Simulation summary

wurtzite GaN [P63mc], Cd on Ga's site next to interstitial F, charge -1, spin 1/2, about C1 symmetry, nucleus: Cd with 4 N at 2.15 to 2.52 Å and 1 F at 2.37 Å, part of the defect, 2.52 Å from the atom with the most spin by r2SCAN on HSE06 geometries (remark: the isotropic part lacks core polarization) => Fermi contact coupling constant of ¹¹¹Cd 212 MHz, ¹¹¹Cd dipolar hyperfine constant A_dip (A∥ = A_iso + 2A_dip) -21.1 MHz
product complex of the gas-phase protolysis Ir(EtCp)(CO)2 + CH3OH → Ir(CH3O)(CO)2 + EtCpH, singlet; EtCpH: 1-ethylcyclopentadiene by ωB97X-D3(BJ) => entropy difference ΔS vs. free reactants (298 K, 1 bar) -162.9 J/(mol K), Σq_Hirshfeld (atoms of reactant 1) 0.21 e
bare Ge(111), with adatoms and rest atoms (2×2), etch step Cl2(g) → 2 Cl (each on 1 Ge) (Cl2 breaking its Cl-Cl bond), simulation box with 1.66 nm² in-plane area by r2SCAN+rVV10 (remark: not checked against measurements; no saddle was found) => reaction barrier relative to the initial structure of the pathway 0.00 eV
Ir(111), with a quarter layer of O in fcc hollows (2×2), O atom (bonded to C; one of 2 alike) of intact adsorbed CoCp(CO)2, coverage 0.98 per nm² by PBEsol ΔSCF on r2SCAN+rVV10 geometries (remark: its lab check passed, but had no case like this; at best metastable, as a reacted form is lower; a bond of the surface opens) => O 1s core-level binding energy relative to EF (calibrated against one experimental peak) 531.22 eV
clean Ni(111), ordered monolayer of the phosphonic acid C6H7O3P (R-PO(OH)2 → RPO3* + H2, R = phenyl), coverage 3.21 molecules nm⁻², 1 per surface cell by optB88-vdW on rev-vdW-DF2 geometries (remark: not checked against measurements; uncertain by about 0.2 μB) => change in spin moment of the ferromagnetic slab upon adsorption 0.4 μB per molecule
cubic scandium oxide [Ia3̄, No. 206], vacancy–Ti defect pair (V_Sc–Ti_Sc), most stable configuration on the diffusion path by GGA-PBEsol (remark: a rival form or path lies close; not checked against measurements) => lowest principal value of the elastic dipole tensor for q = -2, EF = E_VBM (positive = expansive) -1.9 eV, elastic dipole P_mid (intermediate eigenvalue, positive for outward expansion of the crystal), charge -2, EF = VBM 1.1 eV, highest elastic dipole principal value for the defect with charge -2, Fermi level at the top of the valence band (expansion positive) 7.1 eV
a-In-Zn-O (cation ratio In:Zn = 1:5), O atom (bonded to 1 In and 2 Zn; to 1 In and 3 Zn without the defect; 2.73 Å from the defect) at an O vacancy holding two H (charge 0; as two H on metals; the missing O was bonded to 4 Zn; nearest metals Zn at 1.7 Å, Zn at 2.0 Å, Zn at 2.1 Å, Zn at 2.6 Å and In at 3.1 Å) by LAK on r2SCAN geometries (remark: such values missed their lab check; a learned potential made the glass) => nuclear quadrupole coupling constant C_Q of ¹⁷O 4.63 MHz
isolated H atom adsorbed on the bare (101̄0) facet of wurtzite ZnO by transition-state theory on rev-vdW-DF2 with r2SCAN+rVV10's prefactor (remark: the same calculation in r2SCAN+rVV10 missed its lab check on barriers) => per-path rate constant for hopping in the direction with the second-lowest barrier at 25 °C 7.1e-17 s⁻¹, per-path rate constant for hopping in the direction with the second-lowest barrier at 100 °C 6.1e-11 s⁻¹, per-path rate constant for hopping in the direction with the second-lowest barrier at 250 °C 0.00038 s⁻¹, per-path rate constant for hopping in the direction with the second-lowest barrier at 400 °C 2.4 s⁻¹
the reaction HCOOH* + Cl* → HCOO* + HCl* on Rh(100) by r2SCAN+rVV10//rev-vdW-DF2 (remark: the same calculation in rev-vdW-DF2 missed its lab check; freeing the products takes more than this barrier; probably too high; no saddle, and the path may rise further; a reactant or product has no intact minimum) => forward barrier on the proposed reaction coordinate, measured from the reactants adsorbed apart from each other 1.12 eV
gas-phase dissociative ionization e⁻ + NbF4(NEtMe) → NbF3(NEtMe) + F⁺ + 2 e⁻ by B2GP-PLYP-D3(BJ)//ωB97X-D3(BJ) (remark: not checked against measurements) => Eth (thermochemical, 0 K) 22.68 eV
monoclinic ZrO2 [P21/c], Ag on Zr's site, net spin 1 μB at charge -2 and 0 μB at charge -3 by r²SCAN (remark: the host also self-traps holes; from an extrapolated curve; such barriers missed their lab check, and real ones can be far lower) => classical hole trapping barrier from configuration-coordinate potential energy curves, defect charge -3 before capture 0.90 eV
rutile titanium dioxide, Ti-site Cu (Cu_Ti), μ_tot(q = 0) = 3 μB, μ_tot(q = -1) = 2 μB by HSE (remark: the same atoms are lower as another defect; depends on the cell's size) => total mass-weighted distortion ΔQ (0/-1) 3.34 amu^½ Å, peak atomic displacement for the 0/-1 charge-state pair 0.24 Å
bimolecular gas-phase exchange RuOF₄ + TiCl₄ → RuOClF₃ + TiCl₃F by PBE0-D3(BJ)//ωB97X-D3(BJ) (remark: not checked against measurements) => activation enthalpy ΔH‡ at 298 K for the singlet pathway from isolated reactants 15.6 kJ mol⁻¹
W(CO)3 adsorbed on W(110) by RPBE//rev-vdW-DF2 (remark: the same calculation in rev-vdW-DF2 missed its lab check) => formation energy referenced to solid W and gas-phase CH₄, H₂O and H₂ 4.23 eV
the gas-phase protolysis SiBr(OH)3 + H2O → Si(OH)4 + HBr by ωB97X-D3(BJ) => activation entropy ΔS‡ at 298 K and 1 bar for the singlet pathway from isolated reactants -169.5 J/(mol K), ZPE contribution to ΔH‡ relative to the separated reactants on the singlet surface 15.5 kJ mol⁻¹
indium nitride, Pt interstitial (Ptᵢ) by r2SCAN with HSE06 band edges (remark: an unsure finite-size correction; a lower state may be missing; spin-orbit coupling matters here, and is left out; less sure for a partly filled d or f shell; this method missed its lab check) => (2+/+) thermodynamic transition level above the valence band edge 0.38 eV, (2+/+) thermodynamic transition level below the conduction band edge 0.30 eV